{"formula": "ZrSiO4", "sg": "I41/amd", "case": "vacancy of O next to a vacancy of O, charge 0, atom: O with 1 Si at 1.64 Å and 2 Zr at 2.14 to 2.21 Å, 2.4 Å from the defect", "xc": "r2SCAN meta-GGA", "remark": "the vacancy's electrons may be shared out unevenly", "net Bader charge on O in the ground state [e]": -1.50, "change in O Bader charge relative to the perfect crystal [e]": -0.02}
{"formula": "elementary step SiCl3N(C(CH3)(NCH3))(CH3)* → SiCl2N(C(CH3)(NCH3))(CH3)* + Cl* on the nickel-terminated (100) surface of δ-Ni2Si (lattice parameters b < a < c)", "xc": "harmonic transition-state theory on optB88-vdW//rev-vdW-DF2", "remark": "the same calculation in rev-vdW-DF2 missed its lab check on barriers; DFT didn't follow the whole path", "log10 of the backward rate constant in site⁻¹ s⁻¹ at 300 °C and unit coverages": -3.5, "log10 of the reactive sticking probability at 300 °C": 0.0}